DFT results

In$_{2}$Ga$_{2}$As$_{3}$P (P3m1, no. 156), ε$_{biax}$ = +3% in the (10$\bar{1}$0) plane, all other strains zero
functional: PBE
E(ε) − E(0): 18.49 meV/atom
average in-plane stress (tensile positive): 3.549 GPa

ZrVCl6 (Fm-3m)
functional: SevenNet-0 (machine-learned potential)
remark: not the ground state
mean atomic volume: 32 Å^3/atom

NaCaLaI$_{6}$ (P312, no. 149)
functional: PBE
mean atomic volume: 44 Å^3/atom

PbGeHf$_{2}$O$_{6}$ (P4/mmm, no. 123)
functional: PBE0@PBE
calculated VBM–CBM gap: 3.8 eV

ScGe$_{2}$BiSe$_{5}$ (P3m1, no. 156)
functional: rev-vdW-DF2
lattice parameter a: 3.905 angstrom
cell parameter along the c axis: 17.14 angstrom
mass density: 5.827 g cm⁻³
mean NN distance: 2.695 angstrom
minimum first-shell distance around Bi: 2.835 angstrom
maximum first-shell bond length around bismuth: 3.158 angstrom

Ba$_{2}$ZrNbO$_{6}$ (P4/mmm, no. 123), -1.6% (100) biaxial strain
functional: PBEsol
mean atomic volume: 14 Å^3/atom

Nb$_{7}$Mn$_{6}$B$_{8}$ (P6/m, no. 175)
functional: PBE
formation energy: -0.6 eV per atom

PbTi2NbO6 (P4/mmm)
functional: PBEsol
magnetic moment: 0.0 μ_B/atom

Na$_{2}$Li$_{3}$CrF$_{8}$ (R$\bar{3}$m, no. 166)
functional: PBE+U
magnetic moment: 0.2 μ_B/atom

Li$_{4}$In$_{2}$SbAs (P4/mmm, no. 123)
functional: LAK
remark: doubtful
density of states N(E) averaged over approximately E$_{F}$ ± 0.2 eV: 0.211 states/eV per atom

Ca2H3PO6 (P-62m)
functional: PBEsol
conduction-band effective mass: 0.50 m_0

IrCo$_{5}$ (Amm2, no. 38), +1% (100) biaxial strain
functional: SevenNet-l3i5 (machine-learned potential)
E(ε) − E(0): 2.781 meV/atom
average in-plane stress (tensile positive): 3.708 GPa